Calculated properties

## cubic B$_3$Ba$_4$N$_6$Na (Im$\bar{3}$m)
r2SCAN+rVV10 results
shear modulus: 33 GPa
Young's modulus: 85 GPa

## cubic ordered Hg$_{0.25}$Cd$_{0.75}$S (P$\bar{4}$3m)
r2SCAN+rVV10 results
volume: 25.1 Å³/atom

## cubic Cu$_3$Li$_3$P$_2$Se$_8$ (I$\bar{4}$3m)
r2SCAN+rVV10 results
volume: 21.1 Å³/atom

## monoclinic AuBa$_2$I$_3$ (100) (P2$_1$/m)
r²SCAN results
ionization energy: 5.19 eV

## tetragonal As$_2$Hf$_2$PdRu (I$\bar{4}$2d)
r²SCAN results
formation energy: -0.83 eV/atom

## cubic Pd$_2$ScZn (Fm$\bar{3}$m)
r²SCAN results
calculated band gap: 0.00 eV

## orthorhombic InSc$_2$Te$_4$ (Cmcm)
r2SCAN+rVV10 results
density: 5.77 g/cm³
energy above competing phases: 85 meV/atom
cohesive energy: 4.06 eV/atom
states at Fermi level: 0.19 per eV per atom

## rhombohedral In$_2$KLa$_4$N$_3$ (R$\bar{3}$m)
PBEsol results
formation energy: -0.89 eV/atom